| compound | space group | functional | result |
|---|---|---|---|
| HfHSeBr | R3m | r2SCAN+rVV10 | hole mass (in the ab plane) 0.56 m_e; hole mass (along c) 1.9 m_e |
| EuGdP₂O₈ | I4̄m2 | r²SCAN | hole mass (in the ab plane) 18 m_e; hole mass (along c) 23 m_e |
| BaNa₄Br₆ | Cmcm | r2SCAN+rVV10 | hole mass (along c) 2.5 m_e; hole mass (along b) 3.0 m_e; hole mass (along a) 4.0 m_e |
| MgBa₂As₂ | Ibam | r2SCAN+rVV10 | hole mass (along c) 0.31 m_e; hole mass (along b) 0.41 m_e; hole mass (along a) 1.0 m_e |
| SrPbAc2O6 | R3 | r²SCAN | hole mass (in the ab plane) 2.2 m_e; hole mass (along c) 4.8 m_e |
| CuMgAs2O7 | P21/c | r²SCAN | hole mass (at 4° from the normal to the ab plane) 41 m_e |
| Se₂F | P1 | r2SCAN+rVV10 | hole mass (at 7° from [011]) 0.13 m_e; hole mass (at 19° from [01−1]) 2.4 m_e; hole mass (at 17° from the normal to the bc plane) 2.5 m_e |
| PtRbCsF₆ | P3̄1c | r²SCAN | hole mass (in the ab plane) 41 m_e; hole mass (along c) 22 m_e |
| AuBa₂As | R3m | r2SCAN+rVV10 | hole mass (in the ab plane) 4.8 m_e; hole mass (along c) 6.0 m_e |
| Li2PbSnCl8 | P-1 | r2SCAN+rVV10 | hole mass (at 3° from c) 1.2 m_e; hole mass (at 20° from [1−10]) 4.7 m_e; hole mass (at 15° from [110]) 7.8 m_e |
| TaBa₃NaO₆ | R3̄c | r²SCAN | hole mass (in the ab plane) 6.1 m_e; hole mass (along c) 3.4 m_e |
| BaCuCmS3 | Cmcm | r²SCAN | hole mass (along a) 0.81 m_e; hole mass (along c) 1.9 m_e; hole mass (along b) 2.3 m_e |
| Al₂Ge₂O₇ | C2/c | r²SCAN | hole mass (at 12° from c) 3.6 m_e; hole mass (along b) 5.2 m_e; hole mass (at 12° from the normal to the bc plane) 12 m_e |
| HgPb₂O₂F₂ | C2/m | r²SCAN | hole mass (at 23° from [101]) 1.0 m_e; hole mass (at 13° from [10−1]) 2.0 m_e; hole mass (along b) 5.0 m_e |
| C24H12B2N4S4 | P-1 | r2SCAN+rVV10 | hole mass (along [1−10]) 0.83 m_e; hole mass (at 12° from [110]) 24 m_e |
| ThCs₂I₅Cl | I4mm | r2SCAN+rVV10 | hole mass (in the ab plane) 1.5 m_e; hole mass (along c) 0.85 m_e |
| C₆H₃OP | Pnma | r2SCAN+rVV10 | hole mass (along b) 1.6 m_e; hole mass (along a) 4.8 m_e; hole mass (along c) 5.1 m_e |
| Pu₃UNa₄Se₈ | R3̄m | r2SCAN+rVV10 | hole mass (in the ab plane) 4.2 m_e |
| Zn₃(AsO₄)₂·8H₂O | C2/m | r2SCAN+rVV10 | hole mass (at 7° from c) 6.2 m_e; hole mass (along b) 14 m_e; hole mass (at 7° from the normal to the bc plane) 25 m_e |
| K3WF7 | Cm | r2SCAN+U | hole mass (at 10° from a) 36 m_e; hole mass (along b) 44 m_e |
| InMgLiF₆ | P4₂nm | r²SCAN | hole mass (in the ab plane) 3.8 m_e; hole mass (along c) 4.6 m_e |
| PbLi₂GeTe₄ | Cm | r2SCAN+rVV10 | hole mass (at 4° from a) 1.1 m_e; hole mass (across that direction) 0.41 m_e |
| Cs2Sc2USe6 | C2/m | r2SCAN+rVV10 | hole mass (along a) 3.6 m_e; hole mass (along b) 5.2 m_e |
| Ni₄ZrHf₂Sb₄ | I4̄2m | r²SCAN | hole mass (in the ab plane) 0.54 m_e; hole mass (along c) 2.6 m_e |